First-principles data

[MACE-MPA-0+D3(BJ) (machine-learned potential)] monoclinic indium selenide (InSe) (Cm): volume = 30.2 Å^3/atom
[r²SCAN+rVV10] AgAl7 (Cmmm) (remark: doubtful): density of states within about 0.2 eV of the Fermi energy = 0.306 states/eV per atom
[GGA-PBEsol] La3BiSe3 (C2/m): E_f = -1.63 eV atom⁻¹
[HSE] monoclinic Co₂SbAsS₂ (P2₁), under uniaxial strain of +1% in the [001] direction: lowest q = 0 optical phonon frequency ν_opt (minus sign if imaginary) = 131.9 1/cm
[r²SCAN] monoclinic Li₂CdSiSe₂STe (Cm), +2.4% biaxial strain parallel to (001): computed lowest direct bandgap = 2.059 eV
[r²SCAN] wurtzite-derived Zn₃MoN₄, -1% biaxial strain parallel to (001): maximum distance from Mo to its first-shell neighbors = 1.870 Å, ε_⊥ (normal to the (001) plane) = 0.776 %
[DFT-LDA] tetragonal Zr₂RuHg intermetallic (P4/mmm): density of states within about 0.2 eV of the Fermi energy = 0.733 states/eV per atom, average v_F = 3.388 10⁵ m/s
[HISS+SOC] CuAsTe (P-3m1): density of states within about 0.2 eV of the Fermi energy = 0.241 states/eV per atom
[SevenNet-0 (machine-learned potential)] orthorhombic Fe₂BiSbO₈ (Immm), under uniaxial strain of +0.8% in the [100] direction: lowest q = 0 optical phonon frequency ν_opt (minus sign if imaginary) = 68.36 1/cm
[r²SCAN+SOC] trigonal YPd₂CuGa₂ intermetallic (P3̄m1): density of states within about 0.2 eV of the Fermi energy = 0.431 states/eV per atom
[r²SCAN] tetragonal BaMg₃La₂ intermetallic (P4/mmm), ε = -4.5% along [110], all other strain components zero: lowest q = 0 optical phonon frequency ν_opt (minus sign if imaginary) = 57.40 1/cm
[HISS] triclinic ZnLuGaSe₂STe (P1): conduction-band effective mass = 0.44 m0
[r²SCAN+rVV10] tetragonal MoPd₆Al intermetallic (P4/mmm): volume = 14.6 Å^3/atom
[PET-MAD-S 1.6 (machine-learned potential)] orthorhombic IrAgIn₂ intermetallic (Pmmm) (remark: doubtful: it relaxed to a cell whose proportions differ from the given one's by over 8%; without LO-TO splitting): highest-frequency Γ mode without LO–TO splitting = 175 1/cm
[SevenNet-0 (machine-learned potential)] orthorhombic rubidium magnesium oxide (Rb₂MgO₂) (Ibam): E_f = -1.66 eV atom⁻¹
[B1WC] tetragonal PrSF (P4/nmm): computed E_gap = 1.99 eV; vs measured: optical gap = 2.6 eV (tetragonal, PbFCl type, diffuse reflectance)
[r²SCAN] orthorhombic Ga₂AlN₂As (Imm2): density of states within about 0.2 eV of the Fermi energy = 0.029 states/eV per atom
[GFN1-xTB (tight binding)] tetragonal copper zinc iodide (Cu₂ZnI₄) (I4̄2m): conduction-band effective mass = 0.42 m0
[GGA-PBEsol] RbLiCdO2 (C2/m), +3% biaxial strain in the (001) plane (remark: doubtful): ε_s = 10.3
[GGA-PBEsol] trigonal InB₃N₂As₂ (P3m1): volume = 12.2 Å^3/atom
[DFT-LDA] orthorhombic lead oxide (Pb₃O₄) (Pbam), +0.75% biaxial strain parallel to (100): energy difference ΔE with respect to the unstrained lattice = 0.749 meV/atom, direction-averaged in-plane stress σ_ip (positive for tension) = 1.179 GPa
[GGA-PBEsol] monoclinic LaBrClI (Pm), sheared by +2.25% between the [100] and [010] axes: lowest q = 0 optical phonon frequency ν_opt (minus sign if imaginary) = 62.47 1/cm
[r²SCAN0+SOC] Rb2KInI4 (P2/m): volume = 47.0 Å^3/atom
[PET-MAD-S 1.6 (machine-learned potential)] hexagonal BaCdOPo (P6₃mc): polycrystalline shear modulus in the Voigt-Reuss-Hill approximation = 19.90 GPa, E_Hill = 51.86 GPa, c11 = 77.64 GPa, c12 = 38.48 GPa, c13 = 28.52 GPa, c33 = 57.15 GPa
[GGA-PBEsol] tetragonal TaNb₂Mo₂Rh intermetallic (I4mm): density of states within about 0.4 eV of the Fermi energy = 0.701 states/eV per atom
[HSE] orthorhombic ordered Sc₀.₇₅Ga₀.₂₅N (Pmmm), +1.6% biaxial strain parallel to (010): computed lowest direct bandgap = 1.591 eV
[GGA-PBEsol] LN-type ZnSnO₃, ε = +2.25% along [0001], all other strain components zero (remark: doubtful): orientationally averaged electronic relative permittivity ε_r,∞ = 5.072, directionally averaged long-wavelength refractive index = 2.252
[PBEsol+DMFT] FeNi7 (Fm-3m): highest long-lived on-site d-electron moment in the paramagnetic (PM) phase = 2.650 μB, highest instantaneous on-site magnetic moment of the d electrons = 2.849 μB
[HSE] orthorhombic Mn₄CN (Fdd2) (remark: doubtful): computed E_gap = 0.00 eV
[GGA-PBEsol] MnCo4Ga3 (R-3m) (remark: without LO-TO splitting): highest-frequency Γ mode without LO–TO splitting = 269 1/cm
[PET-OMAD-S (machine-learned potential)] MgZnSi (F-43m) (remark: without LO-TO splitting): highest-frequency Γ mode without LO–TO splitting = 248 1/cm
[GGA-PBEsol] tetragonal hafnium titanium niobium germanide (HfTiNbGe) (P4mm): E_f = -0.40 eV atom⁻¹